DFT results

formula, symmetry, case, theory, remark, result
the reaction CH3CH(CH2)CH3* → CH3C(CH2)CH3* + H* on Al-terminated RuAl(100), -, -, harmonic transition-state theory on RPBE//rev-vdW-DF2, -, "200 °C forward rate constant, log10(k/s⁻¹) 3.6; 300 °C forward rate constant, log10(k/s⁻¹) 5.2; 400 °C forward rate constant, log10(k/s⁻¹) 6.4; lg(k_rev/s⁻¹) at 300 °C, site-normalised, unit coverages 9.7"
"Mo(NtBu)2(NMe2)2 adsorbed on Mo(110), with half a layer of O in threefold hollows (2×1)", -, "coverage 0.55 per nm², intact", r2SCAN+rVV10, -, shortest Mo(adsorbate)-O(surface) bond length 2.25 angstrom; shortest N(adsorbate)-Mo(surface) bond length 2.33 angstrom; largest adsorption-induced change in Mo-N bond length 0.214 angstrom; largest adsorption-induced change in C-N bond length 0.036 angstrom
electron-impact ion-pair formation from gas-phase AlF(NH2)2 giving Al(NH2)2⁺ and F⁻, -, -, CCSD(T)//ωB97X-D3(BJ), not checked against measurements, "Eth (thermochemical, 0 K) 10.22 eV"
oxygen vacancy near the a-ZrO2/a-Al2O3 interface, -, "interface 2, depth 3.1 Å into a-Al2O3, 3 aluminum neighbors", HSE, one site in one model, "net spin moment, q = +1 1 μB; smallest Al-Al interatomic distance across the vacant site (charge state +1) 3.12 angstrom; max. Hirshfeld spin per atom (Al, q = +1) 0.33 μB"
Pd2B, "Pnnm, no. 58", "Fuchs–Sondheimer p = 0, no grain-boundary scattering, averaged over orientations", PBEsol + a Boltzmann size-effect model, not checked against measurements; its bulk resistivity comes from a calculation that missed its lab check, electrical resistivity as a 5 nm thin film at 295 K 28.1 μΩ cm; electrical resistivity as a 10 nm thin film at 295 K 20.8 μΩ cm; electrical resistivity as a 20 nm thin film at 295 K 16.9 μΩ cm; electrical resistivity as a 50 nm thin film at 295 K 14.6 μΩ cm
Al2O3, R-3c, "corundum-type structure, in biaxial tension in (0001), equal strains in the plane, free along its normal", r²SCAN, -, strain energy at 0.8% biaxial strain 2.0 meV atom⁻¹; strain energy at 2% biaxial strain 12.4 meV atom⁻¹; strain energy at 4% biaxial strain 47.9 meV atom⁻¹; strain energy at 6% biaxial strain 103.7 meV atom⁻¹; strain energy at 8% biaxial strain 177.5 meV atom⁻¹; strain energy at 10% biaxial strain 266.8 meV atom⁻¹
unsupported 8-cation-layer ZrO2 (-111) slab cleaved from the monoclinic P21/c phase, -, H2O coverage of 4 per 44 Å² on each side, r2SCAN+rVV10, not checked against measurements; some molecules are loosely bound and turn easily; sensitive to the arrangement of H, "mean bond length of OH with 2 nearest-neighbour cations at the face of higher vacuum energy 2.19 angstrom; mean net charge per OH from Bader analysis (bound to 2 cations, higher-vacuum-level face) -0.70 e; mean Bader charge of H2O bound to no cations (at the face with the higher vacuum level) -0.01 e; average bond distance d_avg on the higher-vacuum-level face for H2O coordinated by 1 cation 2.35 angstrom; atoms-in-molecules (AIM) charge averaged over H2O species bonded to 1 cation on the face with the higher-lying vacuum level 0.00 e"
V_O at a (100) 180° domain wall in tetragonal BaTiO3, -, "under SrTiO3 epitaxial constraint on a and b, charge state +2, defect at (0, 0.5, 0.5) in paraelectric-cell coordinates, wall area per defect 65 Å²", LDA on r2SCAN+rVV10 geometries, "not checked against measurements; uncorrected for its images' field, which can attract the wall", "binding energy of the defect to the domain wall, positive for attraction 0.048 eV; absolute difference in defect energy between the two domains 0.000 eV"
H-terminated Si(110) (one H per top Si atom) with 2.4 HF per nm² adsorbed, -, "reaction HF(g) → HF(surface, split or whole), surface unit cell of 1.25 nm²", HSE06//r2SCAN+rVV10, "r2SCAN+rVV10 missed its lab check on metals; a rebuilt layer, which a real surface needn't reach", average reaction energy from zero to this coverage -0.83 eV; mean reaction energy between 1.6 nm⁻² and this coverage -0.88 eV
post-reaction complex of the ligand exchange SnCl2 + Si2H6 → SnHCl + SiH3SiH2Cl in the gas phase, -, singlet spin state, ωB97X-D3(BJ), -, silicon–chlorine distance for the bond that the reaction forms 2.12 angstrom; Mayer bond order (MBO) of the Si–Cl bond created during the reaction 0.92
"P21/c Hf0.5Zr0.5O2 with 3.12% of the cations replaced by Be, charge-balanced by O vacancies at 1.56% site concentration", -, "polar-phase (111) in-plane lattice, ε∥ = 0%, this phase in its lowest-energy epitaxial orientation, single quasirandom Zr16Hf15BeO63 supercell", r2SCAN+rVV10, not checked against measurements; the monoclinic phase is strongly distorted, "mean strain-clamped static permittivity, electronic plus ionic 27.1; strain-clamped static permittivity along the film normal, long axis at ~55° and twofold axis at ~55° to the normal, normal within its acute angle 24.2; one third of the trace of the optical dielectric tensor 4.66; lowest principal clamped static permittivity ε^S 17.9; median principal value of the static relative permittivity tensor, constant strain 24.2; maximum principal value of the clamped static dielectric tensor (constant strain) 39.2"
SF5Cl⁻(g) → SF4Cl⁻(g) + F(g), -, -, ωB97M-V//ωB97X-D3(BJ), not checked against measurements, E_diss at 0 K 2.20 eV
amorphous Ga-Zn oxide (Ga:Zn = 1:1), -, "O atom (neighbours Ga at 1.83 Å (which has 3 O), Ga at 2.01 Å (5 O), Ga at 2.01 Å (5 O); 2.84 Å from the defect) at an O vacancy (charge +1; the missing O was bonded to 1 Ga and 2 Zn; nearest metals Ga at 1.6 Å, Zn at 1.8 Å, Zn at 2.3 Å, Ga at 3.1 Å and Ga at 3.5 Å)", HSE06 on r2SCAN geometries, not checked against measurements; a learned potential made the glass; this form is never the stable one in HSE06, ¹⁷O isotropic hyperfine coupling constant -23.0 MHz; ¹⁷O hyperfine coupling Axx (smallest-magnitude principal value) -13.3 MHz; ¹⁷O hyperfine principal value (intermediate in magnitude) -13.6 MHz; ¹⁷O hyperfine tensor eigenvalue of greatest magnitude -42.1 MHz
reaction CHF2Br(g) + e⁻ → CHF2(g) + Br⁻(g), -, -, ωB97M-V//ωB97X-D3(BJ), not checked against measurements, "Eth (thermochemical, 0 K) -0.31 eV"
adsorbed Pt monomer on Ru(0001) with a complete H adlayer occupying the threefold fcc sites, -, -, RPBE, "the same calculation in r2SCAN+rVV10 missed its lab check on barriers; the adatom is metastable, as it's lower once it enters or rearranges the surface", hopping barrier along the easiest diffusion direction 0.009 eV
aqueous [Ru(HSO4)(H2O)5]²⁺, -, "octahedral, doublet, ligand bound by 1 sulfuryl O, protonated at sulfuryl O; ligand, in any protonation state: sulfate", ωB97M-V/SMD//B3LYP-D4 with no outer waters, -, Wiberg bond order from Ru to the ligand's sulfuryl O 0.46; WBI_min(Ru–OH2) 0.34; WBI_max(Ru–OH₂) 0.42
gaseous AlMe(SMe), -, name: (methanethiolato)(methyl)aluminium, r2SCAN-D4//ωB97X-D3(BJ), not checked against measurements, vertical IE 7.37 eV; adiabatic ionization potential 6.61 eV; vertical electron affinity 0.83 eV; adiabatic electron affinity (EA_a) 1.22 eV; anion VDE 1.49 eV
Mg-Mo co-doped wurtzite AlN with 6.25% Mg and 2.08% Mo on the cation sites, -, "fully relaxed, single Al44Mg3MoN48 SQS", HSE, this method missed its lab check, calculated Eg (counting any defect levels) 2.5 eV
gaseous CuCl(C2Me2)⁺, -, "doublet, cation of: (2-butyne)chlorocopper", ωB97X-D3(BJ), -, Hirshfeld partial charge on copper 0.64 e; Hirshfeld partial charge on chlorine -0.01 e; Hirshfeld charge on the 2-butyne ligand 0.38 e; Hirshfeld Nα − Nβ for the Cu atom 0.41; Hirshfeld Nα − Nβ for the Cl atom 0.52; Hirshfeld spin population on the 2-butyne ligand 0.07
amorphous In-Ga oxide (In:Ga = 1:2), -, "O atom (bonded to 3 Ga; 3.45 Å from the defect) at interstitial H (charge +1; as a hydroxyl; nearest metals Ga at 2.4 Å, Ga at 2.5 Å, In at 2.6 Å, In at 2.9 Å and In at 3.1 Å)", LAK on r2SCAN geometries, such values missed their lab check; a learned potential made the glass, C_Q(¹⁷O) 4.23 MHz
amorphous Si3N4 with 4.3 NH2 and 4.3 NH per nm², -, "reaction [C4H10O3Si]H* + MoO2Cl2 → [C4H10O3Si]MoO2Cl* + HCl at a full inhibitor layer of butyltrihydroxysilane (bound by Si(nBu)(OH)3 + NH2* → SiC4H11O3* + NH3; 3.4 per nm²), less one molecule per cell,, 1.16 nm² cell, gas at 10 Pa", transition-state theory on rev-vdW-DF2//r2SCAN+rVV10, not checked against measurements; its edge-sharing tetrahedra may be unusually reactive; one patch of a glass that a learned potential made; the reference layer relaxed to a lower form; the slab has a lower form; with estimated vibrations, "log10(net TOF / s⁻¹) at 250 °C, without competing reactions -0.4; log10(net TOF / s⁻¹) at 400 °C, without competing reactions -0.5; log10(net TOF / s⁻¹) at 550 °C, without competing reactions -0.6"
decomposition of surface-bound CHCO to surface-bound CHC and oxygen adatom on Rh(211), -, -, optB88-vdW//rev-vdW-DF2, the same calculation in rev-vdW-DF2 missed its lab check, Ea from the adsorbed reactant 1.44 eV
gaseous ethylene glycol, -, "O atom (bonded to H and C; O-C 1.43 Å), single molecule in vacuum", PBEsol ΔSCF on r2SCAN+rVV10 geometries, -, vacuum-referenced O 1s core-level binding energy calibrated against one experimental peak 539.24 eV; O 1s chemical shift referenced to the oxygen atom bonded to 2 H in the free H2O molecule -0.66 eV
amorphous indium-gallium oxide (1:5 In:Ga), -, "O atom (bonded to 3 Ga; 3.47 Å from the defect) at interstitial H (charge -1; as H on metal; nearest metals Ga at 1.6 Å, Ga at 2.6 Å, Ga at 3.1 Å, Ga at 3.2 Å and Ga at 3.3 Å)", r²SCAN, "not checked against measurements; a learned potential made the glass; usually not the lowest form at this charge; without the cell's charged background, about 0.2 eV higher per unit of positive charge; with the core hole its sign may differ", initial-state chemical shift of the O 1s binding energy from its mean in the defect-free film -0.67 eV; initial-state ΔBE(O 1s) vs. the same atom without the defect -0.12 eV